Simulation summary

bare Ru(0001) vs. methylated amorphous SiO2 standing in for SiOCH, σ(Si-CH3) = 2.8 nm⁻², σ(OH) = 1.4 nm⁻², initial uptake of tricarbonyl(trimethylenemethane)ruthenium after the inhibitor butylphosphonic acid (100 Pa; a layer with a one-molecule gap in each cell wherever it stays, which leaves SiOCH with none), P_prec = 10 Pa / transition-state theory on optB88-vdW//r2SCAN+rVV10 (no better than guessing on published processes) (remark: r2SCAN+rVV10 missed its lab check on sticking probabilities; first steps on ideal surfaces, not a film's selectivity; one patch of a glass that a learned potential made; the limits are for a further step that takes 1 s or no time; the slab may have a lower form; this approach missed its lab check on selectivity; uptake on Ru(0001) is rough; uptake on SiOCH may be too low) / lower limit of log10 of the uptake-rate ratio Ru(0001)/SiOCH at 250 °C: -14.0 / upper bound of log_10(r_Ru(0001)/r_SiOCH), r = uptake rate, at 250 °C: -12.3